DFT results

| crystal | symmetry | system | method | remark | result | experiment |
|---|---|---|---|---|---|---|
| gallium | Cmce | (010) surface, 11.6 Å film | r²SCAN+D3(BJ) | doubtful: it includes the strain energy of another functional's geometry | surface energy 1.26 J/m² | Ga (Cmce): mean surface energy = 0.77 J/m² (293 K) |
| TaNbW₂Se₇Te | Cm | - | MACE-MPA-0 (machine-learned potential) | doubtful: it includes the strain energy of another functional's geometry | energy of formation -0.62 eV per atom | - |